Simulation summary

With DFT-r2SCAN, we obtain for a Fe-for-Ni substitution (site 3 of 3) in Ni<sub>5</sub>Ba<sub>6</sub>O<sub>15</sub> [R32, rhombohedral] (1 out of 5) a net spin magnetic moment per cell of 4 Bohr magnetons and a largest atomic spin magnetic moment of 1.815 Bohr magnetons. Calculations on a Cu-for-Al substitution (11-fold site) in δ-Al<sub>3</sub>Pd<sub>2</sub> [P-3m1, trigonal] (Cu doping level: 16.7%) with DFT-HSE06 yield an electronic DOS in a window of about ±0.4 eV centered on the Fermi energy of 0.286 states/eV per atom. Calculations on a neutral Sn-on-Se antisite (next to 2 Mn, 1 Sn and 1 Zn) in MnZnSnSe4 [Imma] (28-atom cell) with DFT-r2SCAN yield an electronic DOS in a window of about ±0.4 eV centered on the Fermi energy of 0.238 states/eV per atom, a spin polarization near the Fermi level of 23.75 %, a net spin magnetic moment per cell of 17.71 Bohr magnetons and a largest atomic spin magnetic moment of 4.393 Bohr magnetons. With DFT-PBEsol, we obtain for the (110) facet of CuHfSc<sub>2</sub> [P4/mmm, tetragonal] (slab thickness = 6.7 Å) an E<sub>surf</sub> of 1.48 J m⁻². Calculations on a neutral vacant Si site (site 2 of 3) in SnGe<sub>8</sub>Si<sub>3</sub> [Pmm2, orthorhombic] (periodic cell with 24 atoms) with DFT-PBEsol yield a computed occupied-unoccupied gap of 0.000 eV. Calculations on a neutral Y vacancy in Y2GaSnGe [P21/m] (30-atom cell, from the pure elements) with rev-vdW-DF2 (remark: doubtful: it includes the strain energy of another functional's geometry) yield a defect formation energy of 3.57 eV. With DFT-r2SCAN, we obtain for a Si-for-N substitution (next to 3 In and 3 Sc) in InScN<sub>2</sub> [C2/c, monoclinic] (1 out of 16) a ΔE<sub>sub</sub> of 6.08 eV. With DFT (LDA), we obtain for a N-for-O substitution in VOF<sub>2</sub> [Pnn2, orthorhombic] (1 out of 8) a net spin magnetic moment per cell of 7 Bohr magnetons and a largest atomic spin magnetic moment of 1.120 Bohr magnetons. With DFT-HSE06, we obtain for neutral antisite Y on the Al sublattice in Sn<sub>2</sub>AlY [P4/mmm, tetragonal] (32-atom host supercell, chemical potentials taken from the elemental phases) (remark: doubtful: it includes the strain energy of another functional's geometry) a defect formation energy of -1.06 eV. With DFT (LDA), we obtain for SnAg<sub>2</sub>MgSe<sub>4</sub> [C2, monoclinic] (remark: doubtful: the gap is so narrow that the bands may be inverted) an electron effective mass of 0.05 m_e. Calculations on the (100) facet of SnAgBaNaSe<sub>4</sub> [I-4, tetragonal] (slab thickness = 7.4 Å) with optB88-vdW (remark: doubtful: it includes the strain energy of another functional's geometry) yield an E<sub>surf</sub> of 0.37 J m⁻². With DFT (LDA), we obtain for GaPt<sub>6</sub>Cr [P4/mmm, tetragonal] an electronic DOS in a window of about ±0.4 eV centered on the Fermi energy of 0.954 states/eV per atom, a spin polarization near the Fermi level of 44.57 % and a largest atomic spin magnetic moment of 2.522 Bohr magnetons. Calculations on a neutral vacant Sb site (site 3 of 3) in Ga<sub>5</sub>InAs<sub>3</sub>Sb<sub>3</sub> [Pmm2, orthorhombic] (periodic cell with 24 atoms) with MS0 (remark: doubtful) yield a net spin magnetic moment per cell of 0.424 Bohr magnetons and a largest atomic spin magnetic moment of 0.039 Bohr magnetons. With r2SCAN+D3(BJ), we obtain for a neutral Nb vacancy (site 3 of 3) in LiNb3O8 [P1] (36-atom cell, from the pure elements) (remark: doubtful: it includes the strain energy of another functional's geometry) a defect formation energy of 13.56 eV. With BEEF-vdW, we obtain for a Pb-for-Al substitution in B2 AlCo [Pm-3m, cubic] (1 out of 16) an electronic DOS in a window of about ±0.4 eV centered on the Fermi energy of 0.613 states/eV per atom. Calculations on Ge substituting for Cu in Cu [Fm-3m] (1 in 27) with OFR2 yield an electronic DOS in a window of about ±0.4 eV centered on the Fermi energy of 0.316 states/eV per atom. Calculations on Fr<sub>3</sub>HCl<sub>2</sub> [P-3m1, trigonal] with DFT-r2SCAN yield a length of lattice vector a of 4.906 Å and a length of lattice vector c of 12.14 Å. With r2SCAN+D3(BJ), we obtain for a Sn-for-Si substitution in Al<sub>2</sub>Sr<sub>3</sub>Si<sub>2</sub> [Immm, orthorhombic] (Sn doping level: 25%) an electronic DOS in a window of about ±0.4 eV centered on the Fermi energy of 0.292 states/eV per atom. With DFT-r2SCAN, we obtain for the (11-20) facet of CrAuTe<sub>2</sub> [R-3m, rhombohedral] (slab thickness = 9.9 Å) a WF of 5.30 eV. With r2SCAN+D3(BJ)-ATM, we obtain for the neutral O interstitial in GaSc<sub>2</sub>YN [P4/mmm, tetragonal] (periodic cell with 30 atoms) an electronic DOS in a window of about ±0.4 eV centered on the Fermi energy of 0.404 states/eV per atom. Calculations on a neutral vacant Cu site in CuCaO<sub>2</sub> [Cmcm, orthorhombic] (32-atom host supercell, chemical potentials taken from the elemental phases) with DFT (LDA) (remark: doubtful: it includes the strain energy of another functional's geometry) yield a defect formation energy of 1.25 eV. Calculations on the (110) facet of AlAgYLa [F-43m, cubic] (slab thickness = 5.2 Å) with DFT-r2SCAN yield a WF of 2.92 eV. With DFT-PBEsol, we obtain for the (11-20) surface of MgS2 [R-3m] (7.9 Å film) a computed E<sub>gap</sub> of 1.17 eV. With vdW-DF, we obtain for the neutral F interstitial in Li<sub>3</sub>K<sub>2</sub>Br<sub>5</sub> [C2/m, monoclinic] (30-atom host supercell, chemical potentials taken from the elemental phases) (remark: doubtful: it includes the strain energy of another functional's geometry) a defect formation energy of -1.69 eV.